* YZnGa in #186, P = 12 GPa: HSE06 hybrid DFT density of states within about 0.2 eV of the Fermi level 0.099 states/eV per atom
* Al5NP3As in #160: HSE06 hybrid DFT mean electron effective mass 0.23 electron masses
* ScNbO4 in #141: r2SCAN meta-GGA hole mass (harmonic mean over directions) 1.388 m_e
* AcF2I in #164, -0.8% uniaxial strain parallel to [1-100]: rVV10 energy relative to the unstrained cell 0.409 meV/atom, uniaxial stress, positive in tension -0.674 GPa
* CsGaH4 in #216: r²SCAN+D4 (remark: without LO-TO splitting) highest zone-center phonon frequency 1852 cm⁻¹
* half-Heusler TiPtGe in #216, +3% equibiaxial strain in (110), other strain components zero: r2SCAN meta-GGA mean distance to the nearest neighbour 2.612 Å, shortest distance from Pt to its first shell of neighbours 2.611 Å, longest distance from Pt to its first shell of neighbours 2.643 Å
* MgHgS2 in #12: HSE06 hybrid DFT calculated band gap 2.49 eV
* PbAs2S4 in R-3m: DFT-LDA mean electron effective mass 0.20 electron masses